A V_O^× center (next to 1 Ga and 2 Ge) in Al2Ga2GeO8 (C2/m) (pure-element reservoirs, 26-atom supercell) was studied in MACE-MPA-0 (machine-learned potential), where its defect formation energy equals 4.65 eV. Within PBE+D3(BJ), a (010)-oriented surface of MgGeP2 (Pna2_1) (film 8.2 angstroms in thickness) is found to have an ionization energy of 5.31 eV. Within r2SCAN, a (110)-oriented surface of ordered Sn0.5Ge0.25Si0.25 (C2/m) (H-passivated thin film, t = 12.2 Å) is found to have an ionization energy of 4.90 eV. MgCdZn4O6 (P1) was studied in HSE06, where its calculated widest gap near the Fermi level equals 2.453 eV and its calculated gap between filled and empty levels equals 2.453 eV.